First-principles data

We ran r2SCAN shifted to the HSE06 gap on Ca₂Ge₃O₈ (space group C2/m) and found that its energy at which direct absorption first reaches 1 per micrometre is 5.46 eV, its calculated E_onset − Eg is 0.40 eV, its energy at which direct absorption first reaches 10 per micrometre is 6.37 eV, its direct absorption coefficient at 589 nm is 0.00 per μm and its η_max of an ideal 0.5 μm thick solar cell (direct transitions only) is 0.0 %.

We ran r2SCAN shifted to the HSE06 gap with spin–orbit coupling on LiCaBiCl₆ (space group P3̄1c) and found that its energy at which direct absorption first reaches 1 per micrometre is 3.96 eV, its calculated E_onset − Eg is 0.06 eV, its energy at which direct absorption first reaches 10 per micrometre is 3.96 eV, its direct absorption coefficient at 589 nm is 0.00 per μm and its η_max of an ideal 0.5 μm thick solar cell (direct transitions only) is 0.0 %.

We ran r2SCAN+rVV10 shifted to the HSE06 gap on C13H16O4S (space group P21) and found that its energy at which direct absorption first reaches 1 per micrometre is 4.83 eV, its calculated E_onset − Eg is 0.04 eV, its energy at which direct absorption first reaches 10 per micrometre is 4.85 eV, its direct absorption coefficient at 589 nm is 0.00 per μm and its η_max of an ideal 0.5 μm thick solar cell (direct transitions only) is 0.0 %.

We ran r2SCAN+rVV10 shifted to the HSE06 gap on KTlGa₂Cl₈ (space group R3̄) and found that its energy at which direct absorption first reaches 1 per micrometre is 6.29 eV, its calculated E_onset − Eg is 0.13 eV, its energy at which direct absorption first reaches 10 per micrometre is 6.53 eV, its direct absorption coefficient at 589 nm is 0.00 per μm and its η_max of an ideal 0.5 μm thick solar cell (direct transitions only) is 0.0 %.

We ran r2SCAN shifted to the HSE06 gap on Eu₂GeB₂O₈ (space group Pbcn) and found that its energy at which direct absorption first reaches 1 per micrometre is 3.16 eV, its calculated E_onset − Eg is 0.02 eV, its energy at which direct absorption first reaches 10 per micrometre is 3.30 eV, its direct absorption coefficient at 589 nm is 0.00 per μm and its η_max of an ideal 0.5 μm thick solar cell (direct transitions only) is 3.0 %.

We ran r2SCAN shifted to the HSE06 gap on CaRh2O4 (space group Pnma) and found that its energy at which direct absorption first reaches 1 per micrometre is 3.10 eV, its calculated E_onset − Eg is 0.35 eV, its energy at which direct absorption first reaches 10 per micrometre is 3.28 eV, its direct absorption coefficient at 589 nm is 0.00 per μm and its η_max of an ideal 0.5 μm thick solar cell (direct transitions only) is 4.1 %.

We ran r2SCAN shifted to the HSE06 gap on Bi₄O₅I₂ (space group P2₁) and found that its energy at which direct absorption first reaches 1 per micrometre is 3.48 eV, its calculated E_onset − Eg is 0.27 eV, its energy at which direct absorption first reaches 10 per micrometre is 3.83 eV, its direct absorption coefficient at 589 nm is 0.00 per μm and its η_max of an ideal 0.5 μm thick solar cell (direct transitions only) is 1.3 %.

We ran r2SCAN+rVV10 shifted to the HSE06 gap on C₇H₁₃Cl₂N₃OPt (space group P1̄) and found that its energy at which direct absorption first reaches 1 per micrometre is 4.21 eV, its calculated E_onset − Eg is 0.04 eV, its energy at which direct absorption first reaches 10 per micrometre is 4.26 eV, its direct absorption coefficient at 589 nm is 0.00 per μm and its η_max of an ideal 0.5 μm thick solar cell (direct transitions only) is 0.0 %.

We ran r2SCAN+rVV10 shifted to the HSE06 gap on C17H13AgClN3O4S (space group P-1) and found that its energy at which direct absorption first reaches 1 per micrometre is 2.76 eV, its calculated E_onset − Eg is 0.02 eV, its energy at which direct absorption first reaches 10 per micrometre is 3.27 eV, its direct absorption coefficient at 589 nm is 0.00 per μm and its η_max of an ideal 0.5 μm thick solar cell (direct transitions only) is 5.4 %.

We ran r2SCAN+U shifted to the HSE06 gap on clinopyroxene CaCoSi₂O₆ and found that its energy at which direct absorption first reaches 1 per micrometre is 4.91 eV, its calculated E_onset − Eg is 0.17 eV, its energy at which direct absorption first reaches 10 per micrometre is 7.29 eV, its direct absorption coefficient at 589 nm is 0.00 per μm and its η_max of an ideal 0.5 μm thick solar cell (direct transitions only) is 0.0 %.

When Rb2Mo3O9(SeO3) (space group P63) is calculated with r2SCAN shifted to the HSE06 gap, the energy at which direct absorption first reaches 1 per micrometre is 3.83 eV, the calculated E_onset − Eg is 0.02 eV, the energy at which direct absorption first reaches 10 per micrometre is 4.51 eV, the direct absorption coefficient at 589 nm is 0.00 per μm and the η_max of an ideal 0.5 μm thick solar cell (direct transitions only) is 0.2 %.

When KMgAuSe₂ (space group Cmme) is calculated with r2SCAN+rVV10 shifted to the HSE06 gap, the energy at which direct absorption first reaches 1 per micrometre is 3.10 eV, the calculated E_onset − Eg is 0.25 eV, the energy at which direct absorption first reaches 10 per micrometre is 3.67 eV, the direct absorption coefficient at 589 nm is 0.00 per μm and the η_max of an ideal 0.5 μm thick solar cell (direct transitions only) is 3.8 %.

When Fr₂KZrOF₅ (space group I4mm) is calculated with r2SCAN shifted to the HSE06 gap, the energy at which direct absorption first reaches 1 per micrometre is 6.44 eV, the calculated E_onset − Eg is 0.23 eV, the energy at which direct absorption first reaches 10 per micrometre is 7.32 eV, the direct absorption coefficient at 589 nm is 0.00 per μm and the η_max of an ideal 0.5 μm thick solar cell (direct transitions only) is 0.0 %.

We ran r2SCAN shifted to the HSE06 gap on Ra₂InO₃Br (space group P4/nmm) and found that its energy at which direct absorption first reaches 1 per micrometre is 3.40 eV, its calculated E_onset − Eg is 0.54 eV, its energy at which direct absorption first reaches 10 per micrometre is 4.15 eV, its direct absorption coefficient at 589 nm is 0.00 per μm and its η_max of an ideal 0.5 μm thick solar cell (direct transitions only) is 1.4 %.

When CaZnVF6 (space group P-31c) is calculated with r2SCAN+U shifted to the HSE06 gap, the energy at which direct absorption first reaches 1 per micrometre is 6.22 eV, the calculated E_onset − Eg is 3.14 eV, the energy at which direct absorption first reaches 10 per micrometre is 8.83 eV, the direct absorption coefficient at 589 nm is 0.00 per μm and the η_max of an ideal 0.5 μm thick solar cell (direct transitions only) is 0.2 %.

When Cs4Sr3Br10 (space group I4/mmm) is calculated with r2SCAN+rVV10 shifted to the HSE06 gap, the energy at which direct absorption first reaches 1 per micrometre is 5.62 eV, the calculated E_onset − Eg is 0.18 eV, the energy at which direct absorption first reaches 10 per micrometre is 6.51 eV, the direct absorption coefficient at 589 nm is 0.00 per μm and the η_max of an ideal 0.5 μm thick solar cell (direct transitions only) is 0.0 %.

We ran r2SCAN+U shifted to the HSE06 gap on KNa2CrF6 (space group P21/c) and found that its energy at which direct absorption first reaches 1 per micrometre is 6.10 eV, its calculated E_onset − Eg is 0.06 eV, its energy at which direct absorption first reaches 10 per micrometre is 8.64 eV, its direct absorption coefficient at 589 nm is 0.00 per μm and its η_max of an ideal 0.5 μm thick solar cell (direct transitions only) is 0.0 %.

We ran r2SCAN shifted to the HSE06 gap on RbScHBP₂O₉ (space group P1̄) and found that its energy at which direct absorption first reaches 1 per micrometre is 7.21 eV, its calculated E_onset − Eg is 0.14 eV, its energy at which direct absorption first reaches 10 per micrometre is 7.32 eV, its direct absorption coefficient at 589 nm is 0.00 per μm and its η_max of an ideal 0.5 μm thick solar cell (direct transitions only) is 0.0 %.

When Cs₂MgSe₂ (space group Ibam) is calculated with r2SCAN+rVV10 shifted to the HSE06 gap, the energy at which direct absorption first reaches 1 per micrometre is 3.77 eV, the calculated E_onset − Eg is 0.45 eV, the energy at which direct absorption first reaches 10 per micrometre is 4.36 eV, the direct absorption coefficient at 589 nm is 0.00 per μm and the η_max of an ideal 0.5 μm thick solar cell (direct transitions only) is 0.3 %.

We ran r2SCAN+U shifted to the HSE06 gap on RbCr(C2O4)2·2H2O (space group C2/m) and found that its energy at which direct absorption first reaches 1 per micrometre is 5.30 eV, its calculated E_onset − Eg is 0.31 eV, its energy at which direct absorption first reaches 10 per micrometre is 5.54 eV, its direct absorption coefficient at 589 nm is 0.00 per μm and its η_max of an ideal 0.5 μm thick solar cell (direct transitions only) is 0.0 %.

We ran r2SCAN shifted to the HSE06 gap on FrY(SeO4)2 (space group P-3) and found that its energy at which direct absorption first reaches 1 per micrometre is 6.73 eV, its calculated E_onset − Eg is 0.54 eV, its energy at which direct absorption first reaches 10 per micrometre is 7.26 eV, its direct absorption coefficient at 589 nm is 0.00 per μm and its η_max of an ideal 0.5 μm thick solar cell (direct transitions only) is 0.0 %.

When C₁₅H₁₅FN₂O₂ (space group P1̄) is calculated with r2SCAN+rVV10 shifted to the HSE06 gap, the energy at which direct absorption first reaches 1 per micrometre is 4.34 eV, the calculated E_onset − Eg is 0.02 eV, the energy at which direct absorption first reaches 10 per micrometre is 4.35 eV, the direct absorption coefficient at 589 nm is 0.00 per μm and the η_max of an ideal 0.5 μm thick solar cell (direct transitions only) is 0.0 %.

When MnGa₂Se₂S₂ (space group P1) is calculated with r2SCAN shifted to the HSE06 gap, the energy at which direct absorption first reaches 1 per micrometre is 3.08 eV, the calculated E_onset − Eg is 0.08 eV, the energy at which direct absorption first reaches 10 per micrometre is 3.51 eV, the direct absorption coefficient at 589 nm is 0.00 per μm and the η_max of an ideal 0.5 μm thick solar cell (direct transitions only) is 3.7 %.

We ran r2SCAN shifted to the HSE06 gap on K₃NiO₂ (space group P4₂/mnm) and found that its energy at which direct absorption first reaches 1 per micrometre is 3.84 eV, its calculated E_onset − Eg is 1.16 eV, its energy at which direct absorption first reaches 10 per micrometre is 4.24 eV, its direct absorption coefficient at 589 nm is 0.00 per μm and its η_max of an ideal 0.5 μm thick solar cell (direct transitions only) is 0.5 %.

When BaCdCoF₆ (space group P3̄1c) is calculated with r2SCAN+U shifted to the HSE06 gap, the energy at which direct absorption first reaches 1 per micrometre is 5.84 eV, the calculated E_onset − Eg is 1.53 eV, the energy at which direct absorption first reaches 10 per micrometre is 7.66 eV, the direct absorption coefficient at 589 nm is 0.00 per μm and the η_max of an ideal 0.5 μm thick solar cell (direct transitions only) is 0.0 %.

When Sr₃MnTi₂O₉ (space group P3̄m1) is calculated with r2SCAN+U shifted to the HSE06 gap, the energy at which direct absorption first reaches 1 per micrometre is 3.83 eV, the calculated E_onset − Eg is 0.50 eV, the energy at which direct absorption first reaches 10 per micrometre is 3.93 eV, the direct absorption coefficient at 589 nm is 0.00 per μm and the η_max of an ideal 0.5 μm thick solar cell (direct transitions only) is 0.3 %.

When CsKTlCl₃ (space group P2₁/m) is calculated with r2SCAN+rVV10 shifted to the HSE06 gap, the energy at which direct absorption first reaches 1 per micrometre is 4.30 eV, the calculated E_onset − Eg is 0.03 eV, the energy at which direct absorption first reaches 10 per micrometre is 4.32 eV, the direct absorption coefficient at 589 nm is 0.00 per μm and the η_max of an ideal 0.5 μm thick solar cell (direct transitions only) is 0.0 %.

When Rb₂TlNpBr₆ (space group P2₁/c) is calculated with r2SCAN+rVV10 shifted to the HSE06 gap, the energy at which direct absorption first reaches 1 per micrometre is 4.47 eV, the calculated E_onset − Eg is 0.83 eV, the energy at which direct absorption first reaches 10 per micrometre is 4.75 eV, the direct absorption coefficient at 589 nm is 0.00 per μm and the η_max of an ideal 0.5 μm thick solar cell (direct transitions only) is 0.1 %.

When Cs₃Rb₅H₈ (space group R3̄m) is calculated with r2SCAN+rVV10 shifted to the HSE06 gap, the energy at which direct absorption first reaches 1 per micrometre is 3.39 eV, the calculated E_onset − Eg is 0.20 eV, the energy at which direct absorption first reaches 10 per micrometre is 3.98 eV, the direct absorption coefficient at 589 nm is 0.00 per μm and the η_max of an ideal 0.5 μm thick solar cell (direct transitions only) is 1.6 %.

We ran r2SCAN shifted to the HSE06 gap on Rb₂NaBO₃ (space group C2) and found that its energy at which direct absorption first reaches 1 per micrometre is 5.39 eV, its calculated E_onset − Eg is 1.00 eV, its energy at which direct absorption first reaches 10 per micrometre is 6.31 eV, its direct absorption coefficient at 589 nm is 0.00 per μm and its η_max of an ideal 0.5 μm thick solar cell (direct transitions only) is 0.0 %.

When Rb₃Tl₃HgCl₈ (space group R3̄m) is calculated with r2SCAN+rVV10 shifted to the HSE06 gap, the energy at which direct absorption first reaches 1 per micrometre is 4.05 eV, the calculated E_onset − Eg is 0.24 eV, the energy at which direct absorption first reaches 10 per micrometre is 5.16 eV, the direct absorption coefficient at 589 nm is 0.00 per μm and the η_max of an ideal 0.5 μm thick solar cell (direct transitions only) is 0.0 %.

We ran r2SCAN+rVV10 shifted to the HSE06 gap on Ag₃ZrCl₇ (space group Cm) and found that its energy at which direct absorption first reaches 1 per micrometre is 3.74 eV, its calculated E_onset − Eg is 0.24 eV, its energy at which direct absorption first reaches 10 per micrometre is 4.12 eV, its direct absorption coefficient at 589 nm is 0.00 per μm and its η_max of an ideal 0.5 μm thick solar cell (direct transitions only) is 0.8 %.